{"compound": "orthorhombic Pd3S (111)/cubic ScAl3 (100)", "method": "r²SCAN+rVV10", "work of separation W_sep [J/m2]": 4.44, "shortest nearest-neighbor distance across the interface [angstrom]": 2.40, "work function difference (Pd3S minus ScAl3) [eV]": 0.45}
{"compound": "monolayer arsenene on TiC(100)", "method": "r²SCAN+rVV10 with HSE06 band edges", "remark": "this method failed a lab check: a barrier's change between two contacts, against spectra", "electron Schottky barrier [eV]": 0.706, "hole Schottky barrier [eV]": 1.399}
{"compound": "largely disordered IrTi/amorphous HfO2, with 4.5 interfacial O atoms per nm²", "method": "DFT (r2SCAN)", "remark": "a learned potential made the glass", "vacuum work function of the separated metal slab [eV]": 4.230}
{"compound": "orthorhombic TiSi (210)/orthorhombic Mg2SiO4 (010)", "method": "r²SCAN+rVV10", "shortest nearest-neighbor distance across the interface [angstrom]": 1.93, "interfacial dipole shift [eV]": 1.12}
{"compound": "Ni host with Ag solute at T = 700 K", "method": "DFT (r2SCAN)", "free energy change per solute atom on segregation from the bulk to grain boundaries [eV]": -0.615, "minimum segregation energy [eV]": -0.917, "volume change per solute atom [Å³]": 6.729}
{"compound": "InAlAs2–amorphous Al0.9Si0.1N1.03 interface", "method": "dielectric-dependent PBE0", "remark": "a learned potential made the glass; this method failed its lab check", "calculated forbidden gap width of the dielectric [eV]": 3.736}
{"compound": "Ru3Sr/amorphous HfO2", "method": "DFT (r2SCAN)", "remark": "a learned potential made the glass; this method failed a lab check: effective work function on HfO₂", "metal gate effective work function [eV]": 3.243}
{"compound": "hexagonal MoTe2 (0001) covered by B32 LiGa (100)", "method": "r²SCAN+rVV10 with HSE06 band edges", "remark": "this method failed a lab check: a barrier's change between two metals on one substrate", "electron Schottky barrier [eV]": 0.31, "hole Schottky barrier [eV]": 0.89}